Calculated properties

Within r2SCAN+rVV10, OH on Se's site in free-standing monolayer 1T-SnSe2 (remark: depends on the cell's size; a lower bound, as the guest's own compounds aren't counted; not checked against measurements) is found to have a formation energy when neutral (Sn-rich, with O from O2 gas and H from H2 gas) of -2.52 eV and a formation energy when neutral (Se-rich, with O from O2 gas and H from H2 gas) of -1.96 eV. A Ga atom (bonded to 4 O; 3.99 Å from the defect) (the lower in coupling of 2 such) at an O vacancy (charge 0; the missing O was bonded to 1 In, 1 Ga and 2 Zn; nearest metals Ga at 1.8 Å, In at 2.3 Å, Zn at 2.5 Å, Zn at 2.5 Å and Zn at 3.2 Å) in amorphous InGaZnO4 was studied in DFT (r2SCAN) (remark: such values missed their lab check; a learned potential made the glass), where its quadrupole coupling C_Q of ⁷¹Ga equals 8.0 MHz and its field-gradient asymmetry η equals 0.79.